DFT results

MnFe9CoPt [P4mm] | DFT-PBEsol | electronic density of states near the Fermi level (within about 0.4 eV) 1.016 states/eV per atom | spin polarization near E_F 4.78 % | largest single-site spin moment (m_max) 2.678 μB
IrO2 [P42/mnm] | WC | electronic density of states near the Fermi level (within about 0.4 eV) 0.471 states/eV per atom
MgLaNi4 [F-43m], neutral Mg-on-Ni antisite, 24-atom cell | DFT (LDA) | electronic density of states near the Fermi level (within about 0.4 eV) 0.778 states/eV per atom
TiW2Mo4Al [R-3m], molybdenum-site iron (next to 1 Al, 3 Ti and 4 W), substitution level 1/16 | hybrid DFT (HSE06) | electronic density of states near the Fermi level (within about 0.4 eV) 0.611 states/eV per atom
Sr2Rh3CuGa4 [P-4m2], neutral rhodium on the gallium site (site 3 of 3), supercell of 30 atoms | hybrid DFT (HSE06) | electronic density of states near the Fermi level (within about 0.4 eV) 0.421 states/eV per atom
Sc3Ir2CoSn3 [P-62m], neutral tin on the iridium site, supercell of 27 atoms | DFT (LDA) (remark: doubtful) | electronic density of states near the Fermi level (within about 0.4 eV) 0.360 states/eV per atom
Y3NbRu4 [P4/mmm], neutral yttrium vacancy (14-fold site), supercell of 32 atoms | DFT (r2SCAN) | electronic density of states near the Fermi level (within about 0.4 eV) 0.630 states/eV per atom
NbV2Ga2 [P4/mbm] | DFT (LDA) | electronic density of states near the Fermi level (within about 0.4 eV) 0.608 states/eV per atom